formula & symmetry & system & theory & remark & mean radial displacement of the defect's first coordination shell (positive outward) [Å] & maximum atomic displacement in the host lattice [Å] \\
\hline
CaY6Se8 & Fm-3m & neutral Ca vacancy, 60-atom cell & r²SCAN & - & -0.004 & 0.070 \\
Pt2Pd3 & I4/mmm & neutral palladium vacancy (VPd) (next to 8 Pd and 4 Pt), 25-atom cell & r²SCAN & - & -0.054 & 0.074 \\
TaNb15 & Cmmm & neutral niobium vacancy (VNb) (site 3 of 7), 32-atom cell & r²SCAN & - & -0.081 & 0.099 \\
Mg4CdZn3O8 & P1 & neutral magnesium vacancy (VMg) (site 1 of 4), 32-atom cell & r²SCAN & - & 0.343 & 0.455 \\
Si8Ge3Sn5 & P1 & neutral Si vacancy (site 1 of 8), 32-atom cell & r²SCAN & - & -0.440 & 1.868 \\
HfAsO4F & C2/m & neutral F vacancy, 28-atom cell & HSE06 & - & -0.203 & 0.986 \\
Sr2TiAlO6 & Fm-3m & neutral oxygen vacancy (VO), 40-atom cell & r²SCAN & - & 0.149 & 0.158 \\
Rh4CuAl3 & R-3m & neutral aluminum vacancy (VAl) (8-fold site), 32-atom cell & r²SCAN & - & 0.000 & 0.046 \\
MgRhCo2C & P4/mmm & neutral carbon-on-cobalt antisite (CCo), 30-atom cell & GGA-PBEsol & - & -0.582 & 0.946 \\
ZrCr2Al4 & I4/mmm & neutral Cr vacancy, 28-atom cell & r²SCAN & doubtful & -0.022 & 0.079 \\
Ge3Si5 & P-4m2 & neutral silicon vacancy (VSi) (next to 2 Ge and 2 Si), 32-atom cell & r²SCAN & - & -0.077 & 0.158 \\
Fe3Al4 & C2/m & neutral Fe vacancy (next to 8 Al and 4 Fe), 42-atom cell & GGA-PBEsol & - & -0.004 & 0.063 \\